Simulation summary

| Formula | Symmetry | Case | Functional | Largest eigenvalue of the κl tensor at 300 K (Peierls–Boltzmann equation, DFT-PBEsol) [W/(m K)] | Average lattice thermal conductivity of the isotopically pure crystal at 300 K (BTE, PBEsol) [W/(m K)] | Four-phonon scattering fraction for heat-carrying phonons at 300 K (BTE, PBEsol) [%] | Phonon mean free path at 50% cumulative lattice thermal conductivity at 300 K (BTE, PBEsol) [nm] | Phonon thermal conductivity in the a direction at 300 K from the BTE with PBEsol force constants [W/(m K)] | κph,b (300 K, PBEsol BTE) [W/(m K)] |
|---|---|---|---|---|---|---|---|---|---|
| Ag2Ga2Te3S | C2 | temperature: 300 | PBEsol | 1.39 | 1.26 | 23.1 | 29.0 | 1.29 | 1.39 |
| Hf3GeO8 | I-42m | temperature: 300 | PBEsol | 3.61 | 3.31 | 12.5 | 8.9 | 3.61 | 3.61 |